* the reaction TiI3* → TiI2* + I* on Si/Ti-terminated Ti5Si3(0001): harmonic transition-state theory on rev-vdW-DF2 (remark: this method missed its lab check on barriers; the saddle is mainly another motion than the bond's breaking) log10 of the forward rate constant in s⁻¹ (200 °C) 11.8, log10 of the forward rate constant in s⁻¹ (300 °C) 11.9, log10 of the forward rate constant in s⁻¹ (400 °C) 12.0
* *C2H6 → *C2H5 + *H over Cu(111): harmonic transition-state theory on r2SCAN+rVV10//rev-vdW-DF2 (remark: the same calculation in rev-vdW-DF2 missed its lab check on barriers) log10 of the forward rate constant in s⁻¹ (200 °C) -1.8, log10 of the forward rate constant in s⁻¹ (300 °C) 0.4, log10 of the forward rate constant in s⁻¹ (400 °C) 2.0, log10 of the backward rate constant in s⁻¹ (300 °C, per site at unit coverages) 7.0, log10 of the reaction probability per collision from the gas (300 °C) -10.9